Computed values

compound  symmetry  system  functional  remark  result  measured
MoTi4B2HTe  P4/mbm, #127  -  r²SCAN  -  volume per atom 12.9 A^3/atom  -
ordered Hf2.25Ti2.75Si3  P-62m, #189  -  r²SCAN  -  K0 148 GPa  -
Zn2MgN2  P-3m1, #164  -  r²SCAN  -  K0 144 GPa  -
cubic barium difluoride  -  -  G0W0@r2SCAN, before the exciton  -  calculated Eg (G0W0, no excitonic correction) 10.45 eV  -
MoTeO6  Pc  -  HSE  -  calculated E_gap 3.08 eV  -
Zn9Ir15Co8  P-6m2, #187  -  r²SCAN  the magnetic order is undecided  largest local moment 2.18 μ_B; saturation magnetization 0.56 T; Fermi-level spin polarization magnitude 21 %; energy of the lowest non-ferromagnetic order relative to the ferromagnetic state 0.0 meV per magnetic atom  -
Bi8PbBa11Te4O36  P1, #1  -  r²SCAN  -  ΔEf -2.03 eV atom⁻¹  -
Bi2O3  P4/nmm  -  HSE  -  calculated smallest direct gap 1.37 eV  Bi2O3 (β, tetragonal, P-421c): band gap 2.58 eV
Be4GeSi2BC3N  R3m  -  HSE  -  calculated smallest direct gap 3.33 eV  -
manganese(IV) oxide  Pbca, #61  -  r2SCANh  -  magnetization M 0.00 Bohr magnetons per atom  -
actinium sesquioxide  P-3m1, #164  O vacancy  the study of a defect in DD-RSH-CAM (on r2SCAN's structures)  -  anion-vacancy donor transition level below EC calculated with DD-RSH-CAM 1.14 eV; DD-RSH-CAM acceptor transition level of the defect relative to the valence band maximum 5.48 eV; min(ET − EV, EC − ET) for the deepest defect level in DD-RSH-CAM 1.88 eV  -
Al6Co8Sr2LiSi2  P4/mmm, #123  -  r²SCAN  -  volume per atom 15.4 A^3/atom  -
CdTl3Cl5  C2/m, #12  -  r2SCAN+rVV10  -  K0 23 GPa  -
Cd2Pd5Y  I4/mmm, #139  -  r²SCAN  -  shear modulus of elasticity 47 GPa; E-modulus 125 GPa  -
MnNi24Zn5O30  C2/m, #12  -  r2SCAN+U  -  calculated E_gap 2.42 eV  -
Bi2Ba2O5  P2_1/c, #14  -  r²SCAN  -  ionisation energy of a hydrogen-like donor 13.9 meV; orbit radius of a donor electron in the hydrogenic model 16.7 angstrom; static dielectric constant for point-charge screening 31.4  -